Simulation summary

[PBE0-D3(BJ)] the gas-phase reaction BEtCl2 → BHCl2 + C2H4 (remark: not checked against measurements): 298 K reaction enthalpy = 160.4 kJ mol⁻¹, ΔS_rxn at 298 K and 1 bar = 148 J/(mol K)
[DD-PBE0] Cl on O's site in amorphous In-Zn oxide (In:Zn = 1:5), at an O site originally bonded to Zn at 1.94 Å, Zn at 1.94 Å, Zn at 2.03 Å, Zn at 2.14 Å, Fermi level at the conduction band minimum, against ½Cl2 and ½O2 (remark: a learned potential made the glass; not checked against measurements; one site in one model): E^f (q = +1) = 1.08 eV
[r2SCAN+rVV10] fcc Cu(111) / one sheet of h-BN / fcc Cu(111) junction, listed from the bottom up, strained by up to 0.3%, close-packed rows parallel, the two leads twinned, taking the sheet's zigzag rows (remark: an idealized interface): interlayer spacing (between the h-BN and the upper Cu) = 3.00 Å, shortest B-Cu distance (between the h-BN and the upper Cu) = 3.33 Å, shortest N-Cu distance (between the h-BN and the upper Cu) = 3.00 Å
[ωB97M-V without VV10//ωB97X-D3(BJ)] gaseous Rh(Me-amd)(CO)2, name: dicarbonyl(N,N'-dimethylacetamidinato)rhodium: molecular dipole moment = 3.59 D
[ωB97M-V//ωB97X-D3(BJ)] polar dissociation of an isolated SiF₄(NH₃) molecule to SiF₄⁻ and NH₃⁺ by electron impact (remark: not checked against measurements): thermochemical threshold at 0 K = 10.80 eV
[RPBE//rev-vdW-DF2] elementary step C₂H₅* → CH₃* + CH₂* on Ti₅Si₃(0001) with mixed Si/Ti termination (remark: not checked against measurements; its magnetic state may differ from rev-vdW-DF2's; the program warned about an electronic state): ΔEr (each adsorbed species calculated separately) = -0.32 eV
[ωB97M-V with measured sublimation enthalpies and rev-vdW-DF2's formation energy of the solid] reaction 2 Al(CH3CH(CH2)CH3)3(g) + Ir(C2H4)2Cp(g) → IrAl(s) + AlCp(g) + 6 CH3C(CH2)CH3(g) + 2 C2H4(g) + 3 H2(g) (remark: this method missed its lab check): enthalpy of reaction at 298 K = 2.96 eV
[LDA] O-substituted zinc blende Al₀.₈₃Sc₀.₁₇N, 6.25% on anion sites, with 2.08% of cation sites vacant to compensate, fully relaxed, single Al₃₉Sc₈N₄₅O₃ SQS (remark: not checked against measurements): energy above the wurtzite phase = 70.0 meV per formula unit
[PBEsol on r2SCAN+rVV10 geometries] Ruddlesden-Popper phase Sr₄Hf₃O₁₀, P21/c, fully optimized at zero pressure, axes referred to the Ruddlesden-Popper aristotype, a ≤ b (remark: not checked against measurements; the Ruddlesden-Popper cell can't hold tilts that may lower it): mean Born dynamical charge of strontium in the a direction = 2.44 e, mean Born charge of strontium in the b direction = 2.44 e, average dynamical effective charge of strontium in the c direction = 2.59 e, mean Born dynamical charge of hafnium in the a direction = 5.67 e, mean Born charge of hafnium in the b direction = 5.67 e, average dynamical effective charge of hafnium in the c direction = 5.37 e
[HISS] an O vacancy near the interface of amorphous Al2O3 on amorphous InGaZnO4, 1.2 Å into the amorphous Al2O3 from interface 1, at a site bonded to 2 Al + 1 Ga (remark: one site in one model; one charge is only metastable; includes a wider rearrangement of the stack; not converged with the cell's size; a lower structure may be missing; the same calculation in HSE06 missed its lab check): defect level (+2/+1) above EV of a-InGaZnO₄ = 4.78 eV, defect level (+2/0) above EV of a-InGaZnO₄ = 3.86 eV
[DD-PBE0 on HSE06 geometries] wurtzite GaN in P63mc, Fe on Ga's site next to a vacancy of N, charge +3, spin 5/2, about C3v symmetry, nucleus: Ga with 4 N at 1.93 to 1.97 Å, 3.29 Å from the atom with the most spin, mean of 6 alike (remark: the sign means little, as η is near 1): ⁶⁹Ga quadrupole coupling constant = 9.13 MHz
[rev-vdW-DF2] elementary step *Al(N(CH₃)₂)2Cl → *Al(N(CH₃)₂)Cl + *N(CH₃)₂ over the Al–Ni-terminated NiAl (110) facet (remark: this method puts whole depositions too far uphill): ΔEr (each adsorbed species calculated separately) = 0.58 eV